Computed values

With DD-RSH-CAM, we obtain for CaMoS4 in C2/m a calculated band gap by DD-RSH-CAM of 2.47 eV. With DD-RSH-CAM, we obtain for Mg11(CN2)9(OH)2Cl2 in P-3m1 a calculated band gap by DD-RSH-CAM of 4.28 eV.